Calculated properties

Crystal & Symmetry & Case & Theory & Remark & net magnetization [Bohr magnetons per atom] \\
\hline
tetragonal Mn$_2$Fe$_3$Pd$_3$Ni$_2$ & P4mm & (110) face, t$_{film}$ = 3.8 Å & HSEsol & not the ground state & 2.16 \\
CaIrO$_3$ & - & slab cut parallel to the (001) plane, around 10 angstroms thick, outermost oxygen swapped out for sulfur & HISS & - & 0.10 \\
rhombohedral Co$_4$Pd$_8$Ni$_3$Pt & R3m & - & SOGGA11 & - & 0.76 \\
trigonal CrTiHfN$_3$ & P3m1 & (11$\bar{2}$0) face, t$_{film}$ = 9.2 Å & HSE03 & not the ground state; doubtful: the cells may be in different spin or electronic states, so their differences needn't come from the stated change & 0.39 \\
B2 ZrCo & Pm-3m & - & MVS & not the ground state & 0.49 \\
trigonal CsYMnBr$_6$ & P312 & (11$\bar{2}$0) face, t$_{film}$ = 7.0 Å & EV93 & - & 0.56 \\
monoclinic Mn$_2$Al$_3$Si$_2$ & Cm & - & hybrid DFT (HSE06) & - & 0.12 \\
tetragonal TaMnPt$_2$ & I4/mmm & (100) face, t$_{film}$ = 5.8 Å & DFT (r2SCAN) & - & 0.88 \\